Computed values

Calculations on H_i near the HfO2/SiO2/Si0.75Ge0.25(001) interface (Si0.75Ge0.25 strained to Si) (1.4 Å inside the amorphous SiO2 layer from interface 1, the top (001) Si0.75Ge0.25 face, coordinated by 2 Si when q = +1 and by 1 Si when q = -1) with DFT-r2SCAN (remark: one site in one model; its rebonding leaves an atom further out short of a bond; the same calculation in HSE06 missed its lab check) yield a transition level above valence band of Si0.75Ge0.25 (0/-1) of 0.48 eV.
Calculations on Zn_2 on unpassivated Si(100) p(2×2) (buckled-dimer reconstruction) (lowest-lying isomer found, unreacted with the support) with HSE06+D3(BJ)//r2SCAN+rVV10 (remark: the same calculation in r2SCAN+rVV10 missed its lab check) yield a binding energy per atom against isolated adatoms (positive if bound) of 0.16 eV, an energy to detach one atom as an isolated adatom of 0.32 eV and a binding energy per atom against free atoms (positive if bound) of 1.47 eV.